DFT results

## B4PAsBiSb (Pm)
PBEsol+D3 results
remark: doubtful: it includes the strain energy of another functional's geometry
B4PAsSb2–B4PAsBi2 mixing energy (R3m endmembers as reference): 2.547 meV atom⁻¹